{"formula": "wurtzite mercuric sulfide", "xc": "PBEsol", "lowest Γ-point phonon frequency excluding acoustic modes (imaginary reported as negative) [cm⁻¹]": 24.77}
{"formula": "Ba2PtAuAs2", "sg": "P-6m2", "case": "-1.5% biaxial strain in the (11-20) plane", "xc": "PET-MAD-S 1.6 (machine-learned potential)", "mean atomic volume [Å^3/atom]": 26}
{"formula": "Hf3ZrO8", "sg": "Amm2, #38", "case": "shear strain of +1.12% between the [010] and [100] directions", "xc": "PBEsol", "electron band mass [m_0]": 0.90}
{"formula": "TaSnSe4", "sg": "P-3m1, #164", "case": "(0001) plane strained biaxially by +1.5%", "xc": "PBEsol", "DOS near EF (about ±0.2 eV) [states/eV per atom]": 0.371}
{"formula": "Ni9Al3C", "sg": "P4/mmm, #123", "case": "(001) plane strained biaxially by -2.4%", "xc": "PBE", "mean atomic volume [Å^3/atom]": 11}
{"formula": "LuCuSn", "sg": "P63mc, #186", "xc": "PBE", "DOS near EF (about ±0.2 eV) [states/eV per atom]": 0.152}
{"formula": "Sn3As4", "sg": "P63/m, #176", "xc": "PBE", "ρ_calc [g/cm3]": 4.623, "mean NN distance [Å]": 2.677, "unit cell dimension a [Å]": 11.21, "lattice parameter c [Å]": 4.332, "⟨d⟩ from the As site to its 3 NNs [Å]": 2.690}
{"formula": "Al2AsPO8", "sg": "I-4", "case": "+1.2% biaxial strain in the (001) plane", "xc": "PBEsol", "mean atomic volume [Å^3/atom]": 16}